First-principles data

| Crystal | Symmetry | System | Functional | Remark | Result |
|---|---|---|---|---|---|
| Ca1 O6 Sb2 | #162 | on the lattice of PbSb2O6 | PBEsol | - | theoretical smallest direct gap 2.897 eV |
| Janus SnSSe | P3m1 | - | PBE+D3(BJ) | - | elastic constant C33 30.44 GPa; elastic constant C44 10.85 GPa |
| Br1 K1 La1 N1 | #160 | - | AM05 | doubtful | hole mass (harmonic mean over directions) 1.481 m_e |
| Na2 Te2 Zn1 | #14 | - | SevenNet-l3i5 (machine-learned potential) | - | volume 30.7 Å³/atom |
| Mo1 S3 Se1 W1 | - | two-dimensional (2D) nanosheet | GFN1-xTB (tight binding) | - | theoretical band gap 1.71 eV |
| As1 B2 N1 | #44 | - | r²SCAN | - | density of states within about 0.4 eV of the Fermi level 0.103 states/eV per atom |
| S5 Se3 Sn4 | #156 | +2% biaxial strain in the (0001) plane | PBE+D3(BJ) | - | strain normal to the (0001) plane -1.760 % |
| Ba1 Bi2 Mg2 | #164 | +3% biaxial strain in the (0001) plane | PET-OMAD-S+D3(BJ) (machine-learned potential) | - | energy relative to the unstrained cell 11.88 meV/atom; mean in-plane stress, positive in tension 1.878 GPa |